DFT results

compound  space group  functional  density [g/cm³]  energy above competing phases [meV/atom]  cohesive energy [eV/atom]  states at Fermi level [per eV per atom]
Hf2V4H11  R3  r²SCAN  7.92  83  3.64  0.36